* Ca1 O6 Ru2 Sr1 in I-42m, tetragonal: LAK near-Fermi-level density of states (DOS, window half-width ≈ 0.2 eV) 0.260 states/eV per atom, spin polarization near the Fermi level -99.40 %, maximum spin magnetic moment on a single atom 1.401 μB
* ordered Zr<sub>0.4</sub>Ti<sub>0.6</sub>N in I4/mmm, tetragonal, -1.5% biaxial strain parallel to (001): GGA-PBE near-Fermi-level density of states (DOS, window half-width ≈ 0.2 eV) 0.407 states/eV per atom, energy relative to the unstrained structure 9.351 meV/atom, ⟨σ<sub>∥</sub>⟩ (tension positive) -9.978 GPa
* C1 Ge1 Si1 Sn1 in P3m1, trigonal, +1.2% strain applied along the [0001] axis: GGA-PBEsol near-Fermi-level density of states (DOS, window half-width ≈ 0.2 eV) 0.079 states/eV per atom, energy relative to the unstrained structure 1.881 meV/atom, uniaxial stress (tension positive) 2.704 GPa
* Mg1 Si2 in P-3m1, trigonal: PBE+SOC near-Fermi-level density of states (DOS, window half-width ≈ 0.2 eV) 0.194 states/eV per atom, mean carrier speed at the Fermi energy 8.796 10⁵ m/s
* Co1 Fe1 in Pm-3m, cubic: GGA-PBE (remark: doubtful) near-Fermi-level density of states (DOS, window half-width ≈ 0.2 eV) 3.313 states/eV per atom, mean carrier speed at the Fermi energy 1.634 10⁵ m/s
* Sc1 Y1 in P-6m2, hexagonal, +1.5% strain along [0001], no Poisson relaxation: rSCAN near-Fermi-level density of states (DOS, window half-width ≈ 0.2 eV) 1.857 states/eV per atom, mean carrier speed at the Fermi energy 2.597 10⁵ m/s
* C1 Si7 in Amm2, orthorhombic, -1.2% biaxial strain parallel to (100): r²SCAN near-Fermi-level density of states (DOS, window half-width ≈ 0.2 eV) 0.066 states/eV per atom, energy relative to the unstrained structure 4.149 meV/atom, ⟨σ<sub>∥</sub>⟩ (tension positive) -3.107 GPa
* NbVCo3Cu3 in P-4m2: BLYP near-Fermi-level density of states (DOS, window half-width ≈ 0.2 eV) 0.990 states/eV per atom, spin polarization near the Fermi level 42.42 %, maximum spin magnetic moment on a single atom 1.116 μB
* Ag1 Co1 In5 Sn1 in P4mm, tetragonal, under 1.5 GPa pressure: GGA-PBEsol near-Fermi-level density of states (DOS, window half-width ≈ 0.2 eV) 0.448 states/eV per atom, spin polarization near the Fermi level -1.75 %, maximum spin magnetic moment on a single atom 0.606 μB
* Hf1 N1 Ti1 in Cmmm, orthorhombic, +2.4% strain applied along the [001] axis: GGA-PBE near-Fermi-level density of states (DOS, window half-width ≈ 0.2 eV) 0.483 states/eV per atom, energy relative to the unstrained structure 8.753 meV/atom, uniaxial stress (tension positive) 7.971 GPa
* Na2Ga2S3Se in Pm: PBE+D3(BJ) near-Fermi-level density of states (DOS, window half-width ≈ 0.2 eV) 0.119 states/eV per atom
* Bi1 Cu1 N2 in I-42d, tetragonal: r2SCAN+rVV10 near-Fermi-level density of states (DOS, window half-width ≈ 0.2 eV) 0.400 states/eV per atom
* Ni5Au3 in I4/mmm, -2% biaxial strain in the (110) plane: DFT-LDA near-Fermi-level density of states (DOS, window half-width ≈ 0.2 eV) 1.563 states/eV per atom, spin polarization near the Fermi level -67.62 %, maximum spin magnetic moment on a single atom 0.527 μB
* H2 Mg1 Ni1 in P4/mmm, tetragonal, (001) biaxial strain, ε<sub>∥</sub> = +3%, ε<sub>⊥</sub> = 0: r2SCAN+rVV10 near-Fermi-level density of states (DOS, window half-width ≈ 0.2 eV) 0.176 states/eV per atom, mean carrier speed at the Fermi energy 7.882 10⁵ m/s
* Al4 Cu1 Ni1 in P4/mmm, tetragonal, at the lattice parameters of PtCuAl<sub>4</sub>: GGA-PBEsol near-Fermi-level density of states (DOS, window half-width ≈ 0.2 eV) 0.363 states/eV per atom
* SrIr2 in Fd-3m: GGA-PBE near-Fermi-level density of states (DOS, window half-width ≈ 0.2 eV) 1.012 states/eV per atom
* Ir1 Pt1 W2 in Pmm2, orthorhombic, (100) biaxial strain, ε<sub>∥</sub> = -2.25%, ε<sub>⊥</sub> = 0: optB88-vdW near-Fermi-level density of states (DOS, window half-width ≈ 0.2 eV) 0.500 states/eV per atom, mean carrier speed at the Fermi energy 5.266 10⁵ m/s, energy relative to the unstrained structure 40.87 meV/atom, ⟨σ<sub>∥</sub>⟩ (tension positive) -20.03 GPa
* ZrTiGe2Si2 in C2: LDA (VWN) near-Fermi-level density of states (DOS, window half-width ≈ 0.2 eV) 0.365 states/eV per atom
* Al1 Ga2 La1 S6 in P4/mmm, tetragonal: GGA-PBEsol near-Fermi-level density of states (DOS, window half-width ≈ 0.2 eV) 0.641 states/eV per atom
* C1 Mo1 Ti1 in I-4m2, tetragonal: GGA-PBE near-Fermi-level density of states (DOS, window half-width ≈ 0.2 eV) 0.594 states/eV per atom
* Cu2 Ga1 Sr1 in R-3m, rhombohedral, +1% strain applied along the [0001] axis: WC near-Fermi-level density of states (DOS, window half-width ≈ 0.2 eV) 0.477 states/eV per atom, mean carrier speed at the Fermi energy 6.375 10⁵ m/s
* Au1 Cu1 Sn8 in C222, orthorhombic, -0.5% biaxial strain parallel to (001): GGA-PBE near-Fermi-level density of states (DOS, window half-width ≈ 0.2 eV) 0.442 states/eV per atom, energy relative to the unstrained structure 0.664 meV/atom
* Al2 Cu1 S5 Sn1 in P3m1, trigonal, under 2 GPa pressure: DFT-LDA near-Fermi-level density of states (DOS, window half-width ≈ 0.2 eV) 0.321 states/eV per atom
* Co3 Mg1 O4 in Pmm2, orthorhombic, under 10 GPa pressure: GGA-PBEsol near-Fermi-level density of states (DOS, window half-width ≈ 0.2 eV) 0.624 states/eV per atom, spin polarization near the Fermi level 8.38 %, maximum spin magnetic moment on a single atom 1.804 μB